First-principles data

reaction Ru(Me-amd)2(CO)2* → Ru(Me-amd)(CO)2* + Me-amd* on Ru(10-15) precovered with 5.9 CO per nm², 1.69 nm² cell, Me-amd: N,N'-dimethylacetamidinate; harmonic transition-state theory on rev-vdW-DF2 (remark: this method missed its lab check on clean surfaces' barriers; any barrier to entering the layer is left out; may be too fast, as any rise to the separated fragments isn't counted); log10 of the reactive sticking coefficient at 300 °C, neglecting site blocking by the layer: 0.0
dissociation of adsorbed CH3OH to adsorbed CH2OH and H on Rh(111) with 1.3 preadsorbed acetylacetonate ligands per nm², 1.57 nm² cell, acac: acetylacetonate; harmonic transition-state theory on optB88-vdW//rev-vdW-DF2 (remark: the same calculation in rev-vdW-DF2 missed its lab check on clean surfaces' barriers; any barrier to entering the layer is left out); log10 of the reactive sticking coefficient at 300 °C, neglecting site blocking by the layer: -2.5
reaction AlH3(N(CH3)3)* → AlH2(N(CH3)3)* + H* on Ir(111) precovered with 3.1 acac per nm², 1.61 nm² cell, acac: acetylacetonate; harmonic transition-state theory on RPBE//rev-vdW-DF2 (remark: the layer has a lower arrangement that the search missed; the layer rearranges into a higher form than its reference, and a lower one may exist; the search may have missed a lower arrangement of the layer; any barrier to entering the layer is left out; may be too fast, as any rise to the separated fragments isn't counted); log10 of the reactive sticking coefficient at 300 °C, neglecting site blocking by the layer: 0.0
reaction AlH3(N(CH3)3)* → AlH2(N(CH3)3)* + H* on Mo(110) precovered with 3.6 N(CH3)2 per nm², 1.12 nm² cell; harmonic transition-state theory on optB88-vdW//rev-vdW-DF2 (remark: the same calculation in rev-vdW-DF2 missed its lab check on clean surfaces' barriers; the layer rearranges into a higher form than its reference, and a lower one may exist; may be too fast, as any rise to the separated fragments isn't counted); log10 of the reactive sticking coefficient at 300 °C, neglecting site blocking by the layer: 0.0
Co(CH2CHCH2)(CO)3* → Co(CO)3* + CH2CHCH2* on CoSi2(111) with Si termination and a CH3 precoverage of 5.4 per nm², 1.49 nm² cell; harmonic transition-state theory on rev-vdW-DF2 (remark: this method missed its lab check on clean surfaces' barriers; the barrier may be far too high, as the path may not begin at the reactant's lowest pose; the surface itself rearranges; a lower path may have been missed; may be too fast, as any rise to the separated fragments isn't counted); log10 of the reactive sticking coefficient at 300 °C, neglecting site blocking by the layer: -7.8
the reaction SiI2* → SiI* + I* on Si-terminated NbSi2(10-12) precovered with 15.6 Si per nm², 1.53 nm² cell; harmonic transition-state theory on rev-vdW-DF2 (remark: this method missed its lab check on clean surfaces' barriers; the layer has a lower arrangement that the search missed; the surface itself rearranges; the layer is metastable); log10 of the fraction of gas-phase collisions with the surface that lead to reaction at 300 °C: 0.0
reaction Cu(hfac)(vtms)* → Cu(hfac)* + vtms* on Al-terminated θ-CuAl2(001) precovered with 5.5 C2H5 per nm², 1.83 nm² cell, hfac: hexafluoroacetylacetonate, vtms: vinyltrimethylsilane, SiC5H12; harmonic transition-state theory on rev-vdW-DF2 (remark: this method missed its lab check on clean surfaces' barriers; the surface itself rearranges; no saddle was found on the path; may be too fast, as any rise to the separated fragments isn't counted); log10 of the reactive sticking coefficient at 300 °C, neglecting site blocking by the layer: -7.6
reaction Ru(C6H6)(chd)* → Ru(cyclo[CCHCHCHCHCH])(chd)* + H* on Al-terminated RuAl(100) precovered with 6.2 CH3 per nm², 1.61 nm² cell, chd: 1,3-cyclohexadiene; harmonic transition-state theory on RPBE//rev-vdW-DF2 (remark: the barrier may be too high, as the path starts above the reactants' lowest state; may be too fast, as any rise to the separated fragments isn't counted); log10 of the reactive sticking coefficient at 300 °C, neglecting site blocking by the layer: -40.5